Calculated properties

With HSE06, we obtain for Rb3TlW2S8 [P-3m1, #164] a computed band gap of 2.40 eV.
Calculations on Ba2NiPtO6 [Fm-3m, #225] with r2SCAN+U yield a mean Bader charge (Ba) of 1.60 e, a mean Bader charge (Ni) of 1.43 e, a mean Bader charge (Pt) of 1.91 e and a mean Bader charge (O) of -1.09 e.
With r2SCAN+rVV10, we obtain for In2(C2O4)(SeO3)2·4H2O [P-1, #2] an electrons per atom (filled shells, C 2p) of 1.9, a band centre from the valence band top (filled shells, C 2p) of -6.44 eV, an electrons per atom (filled shells, Se 4p) of 2.1, a band centre from the valence band top (filled shells, Se 4p) of -4.55 eV, an electrons per atom (filled shells, O 2p) of 4.8 and a band centre from the valence band top (filled shells, O 2p) of -3.16 eV.
Calculations on Cs2LiGeCl5 [Cmc21, #36] with r2SCAN+rVV10 shifted to the HSE06 gap yield a refractive index at long wavelengths of 1.79, an electronic permittivity of 3.20, a refractive index at 589 nm of 1.83, a birefringence at long wavelengths of 0.051, a birefringence at 589 nm of 0.056 and a Abbe number of 25.
Calculations on NdSiBO5 [P31] with r2SCAN shifted to the HSE06 gap yield a refractive index at long wavelengths of 1.75, an electronic permittivity of 3.08, a refractive index at 589 nm of 1.77, a birefringence at long wavelengths of 0.021, a birefringence at 589 nm of 0.023 and a Abbe number of 68.
With r2SCAN+rVV10, we obtain for LiNpZrSe4 [Imma] an electrons per atom (filled shells, Np 6d) of 2.0, an electrons per atom (filled shells, Np 5f) of 4.2, a band centre from the Fermi level (filled shells, Np 5f) of -0.74 eV, an electrons per atom (filled shells, Zr 4d) of 2.6, an electrons per atom (filled shells, Se 4p) of 4.6 and a band centre from the Fermi level (filled shells, Se 4p) of -3.19 eV.
Calculations on MnAu3Te4 [P-43m, #215] with r2SCAN+rVV10 yield a formation energy of -0.11 eV/atom.
With r²SCAN, we obtain for BaLa4Si3O13 [P63, #173] an electrons per atom (filled shells, Ba 5p) of 5.9, a band centre from the valence band top (filled shells, Ba 5p) of -9.95 eV, an electrons per atom (filled shells, La 5d) of 1.1, a band centre from the valence band top (filled shells, La 5d) of -2.39 eV, an electrons per atom (filled shells, La 4f) of 0.2 and a band centre from the valence band top (filled shells, La 4f) of -1.43 eV.
With r²SCAN, we obtain for BaRh2In2 [P4/nmm, #129] a states at the Fermi level of 0.45 per eV per atom.
Calculations on Pt4ZnAl3 [I4/mmm, #139] with r²SCAN yield a permittivity at 633 nm (ε1) of -1.5 and a permittivity at 633 nm (ε2) of 8.6.
With r²SCAN, we obtain for V12FeGe3 [Pmmm] a nearest neighbours (V–V) of 2.20 Å, a nearest neighbours (V–Fe) of 2.59 Å and a nearest neighbours (V–Ge) of 2.61 Å.
With r²SCAN, we obtain for TiNiPd2Pt2 [Pmc21, #26] a states at Fermi level with spin-orbit coupling of 0.57 per eV per atom.
With r²SCAN, we obtain for ordered LaSn0.5Si0.5 [P21/m, #11] a nearest neighbours (Sn–Si) of 2.79 Å and a nearest neighbours (La–Si) of 3.17 Å.
Calculations on La5Au4Ga [P4/mmm, #123] with r²SCAN yield a states at Fermi level with spin-orbit coupling of 0.65 per eV per atom.
Calculations on La2Pd4SbAs3 [P-4m2, #115] with r²SCAN yield a unscreened plasma energy of free electrons of 3.66 eV, a least unscreened plasma energy over polarisations of 3.08 eV, a lowest plasmon of 13.87 eV, a sunlight absorbed by an opaque piece of 46 %, a daylight through a 10 nm film of 31 % and a width of hyperbolic range of 0.00 eV.
With r2SCAN + spin-orbit coupling, we obtain for KZrVO5 [C2/c, #15] a valence spin splitting of 0.00 meV, a valence spin splitting coefficient α of 0.00 eV Å, a conduction spin splitting of 0.00 meV and a conduction spin splitting coefficient α of 0.00 eV Å.
With r²SCAN, we obtain for MnFeSn4 [I422] a largest spin moment within a sphere of 3.41 μB.
Calculations on TmPtGa [Pnma] with r²SCAN yield an interband ε2 (3 eV) of 11 and an interband ε2 (5 eV) of 7.1.
Calculations on CaNi2Ga2 [I4/mmm, #139] with r²SCAN yield a mean Bader charge (Ca) of 1.40 e, a mean Bader charge (Ni) of -0.44 e and a mean Bader charge (Ga) of -0.26 e.
Calculations on Ba2BiSe4 [Pbam] with r2SCAN+rVV10 yield a wavelength (dip in reflectance) of 730 nm and a reflectance (dip in reflectance) of 13 %.
Calculations on La4IrTeSe2 [P2/m, #10] with r2SCAN+rVV10 yield a nearest neighbours (La–Ir) of 2.86 Å, a nearest neighbours (La–Se) of 2.99 Å and a nearest neighbours (La–Te) of 3.15 Å.
Calculations on CaAu3Al7 [R-3c, #167] with r²SCAN yield an interband ε2 (0.5 eV) of 74, an interband ε2 (0.75 eV) of 40, an interband ε2 (1 eV) of 24, an interband ε2 (1.25 eV) of 21, an interband ε2 (1.5 eV) of 22 and an interband ε2 (2 eV) of 29.
Calculations on 1T-Nb2CS2 with r2SCAN+rVV10 yield an electrons per atom (filled shells, Nb 4d) of 3.9, an electrons per atom (filled shells, C 2p) of 3.2, a band centre from the Fermi level (filled shells, C 2p) of -4.60 eV, an electrons per atom (filled shells, S 3p) of 4.4 and a band centre from the Fermi level (filled shells, S 3p) of -3.38 eV.
Calculations on Sr4BiAs2 [I-42d, #122] with r2SCAN+rVV10 yield a formation energy of -1.22 eV/atom.
Calculations on Zr4AgZn [P4/mmm, #123] with r²SCAN yield a permittivity at 633 nm (ε1) of -1.2 and a permittivity at 633 nm (ε2) of 23.
With r2SCAN+rVV10 shifted to the HSE06 gap, we obtain for CsK2HgBr5 [Immm, #71] a computed onset above band gap of 0.59 eV, an onset of direct absorption at 10 per μm of 3.72 eV, a direct absorption at 589 nm of 0.00 per μm and an efficiency of an ideal solar cell 0.5 μm thick by direct absorption of 3.7 %.
With r²SCAN, we obtain for V3W3Sn2 [R32, #155] an interband ε2 (3 eV) of 20 and an interband ε2 (5 eV) of 8.7.
With r²SCAN, we obtain for CsLiAc2O4 [Cmcm] an energy above hull of 14 meV/atom, a cohesive energy of 5.43 eV/atom, a density of 7.04 g/cm³ and a formation energy with spin-orbit coupling of -2.849 eV/atom.
With r²SCAN, we obtain for YSc4Pt5 [P4/mmm] a nearest neighbours (Sc–Pt) of 2.79 Å and a nearest neighbours (Y–Pt) of 3.06 Å.
Calculations on Zr5Bi [P-62m] with r²SCAN yield a mean Bader charge (Zr) of 0.27 e and a mean Bader charge (Bi) of -1.36 e.
With r²SCAN, we obtain for Y2Ru2Ir3B4 [Fmmm, #69] an electrons per atom (filled shells, Y 4d) of 1.9, a band centre from the Fermi level (filled shells, Y 4d) of -2.83 eV, an electrons per atom (filled shells, Ru 4d) of 7.3, a band centre from the Fermi level (filled shells, Ru 4d) of -2.48 eV, an electrons per atom (filled shells, Ir 5d) of 7.8 and a band centre from the Fermi level (filled shells, Ir 5d) of -3.81 eV.
Calculations on Pt7InP2 [I4/mmm, #139] with r²SCAN yield a reflectance (450 nm) of 53 %, a reflectance (550 nm) of 57 %, a reflectance (633 nm) of 57 % and a reflectance (650 nm) of 58 %.